Calculated properties

- hydroxylated rutile SnO2(110), with 4.7 terminal OH and 4.7 bridging OH per nm², ordered monolayer of the aminosilane C12H29NSi (O-H* + R-SiMe2(NMe2) → O-SiMe2R* + HNMe2, R = octyl), molecules packed at 2.33 per nm², 1 to a cell: BEEF-vdW on rev-vdW-DF2 geometries (remark: not checked against measurements; sensitive to the slab's thickness) reaction energy per molecule (from the uncoated surface and the gas, negative if favourable) -1.01 eV
- the reaction Si2Cl6* → SiCl2SiCl3* + Cl* on Ni-terminated δ-Ni2Si(100) (axes b < a < c) precovered with 3.8 Cl per nm², 1.05 nm² cell: harmonic transition-state theory on optB88-vdW//rev-vdW-DF2 (remark: the same calculation in rev-vdW-DF2 missed its lab check on clean surfaces' barriers; the layer rearranges into a higher form than its reference, and a lower one may exist; DFT didn't follow the whole path; may be too fast, as any rise to the separated fragments isn't counted) log10 of the forward rate constant in s⁻¹ (200 °C) 5.6, log10 of the forward rate constant in s⁻¹ (300 °C) 6.7, log10 of the forward rate constant in s⁻¹ (400 °C) 7.5
- atomic N on the Al/Rh-terminated RhAl(110) surface, the most weakly bound atom of an adsorbed layer of 5.3 N atoms/nm² (4 per cell), with the others left on the surface, most stable site: rev-vdW-DF2 (remark: metastable, as a structure with two adatoms bonded lies lower) vibrational frequency of N in the fixed host (lowest of three modes) 427 cm⁻¹, vibrational frequency of N in the fixed host (middle of three modes) 490 cm⁻¹, vibrational frequency of N in the fixed host (highest of three modes) 585 cm⁻¹
- 6-layer stack of BN in Ab Bc Ab Bc Ab Bc stacking, stacking written from the bottom layer up, anion sites capitalized: rev-vdW-DF2 (remark: not checked against measurements; this method probably binds layers somewhat too strongly) interlayer binding energy (per interface) 21.44 meV/Å²
- half-monolayer (2×1) phase of O in triply coordinated sites on Mo(110), O atom (bonded to C and Si; one of 2 alike) of intact adsorbed Si(OEt)4, adsorbed at a surface density of 0.89 × 10¹⁴ per cm²: r²SCAN ΔSCF on r²SCAN+rVV10 geometries (remark: not checked against measurements; at best metastable, as a reacted form is lower) initial-state part of the O 1s shift (relative to O bonded to C and Si in gaseous Si(OEt)4, after adding the adsorbate-free surface's work function) 1.58 eV
- ordered Hf0.5Zr0.5O2 in No. 7, Mg at the Hf position next to an O-site vacancy (MgHf–VO), O site, 2 Hf + 1 Zr neighbours at a mean 2.11 Å, net moment 0 μB at charge 0 and 1 μB at charge -1: r2SCAN (remark: such energies were too low in their lab check) vertical photoionization energy (electron release from charge -1) 1.95 eV
- hydroxylated monoclinic ZrO2(-111), with 4.5 bridging OH per nm², surface Zr atom (bonded to 6 O, and to P of the adsorbate; 1.6 Å below the adsorbate-free surface's top heavy atom) beside intact adsorbed PH3, coverage 0.75 per nm²: PBEsol ΔSCF on r²SCAN+rVV10 geometries (remark: its lab check passed, but had no case like this; less sure for a transition metal in a compound) core-level Zr 3d5/2 binding-energy shift (relative to the substrate's own line) -0.25 eV
- CH2NH2* on Si/Ti-terminated Ti5Si3(0001): RPBE//rev-vdW-DF2 (remark: the same calculation in rev-vdW-DF2 missed its lab check; the program warned about an electronic state) formation energy (against CH4(g), NH3(g) and H2(g)) 0.20 eV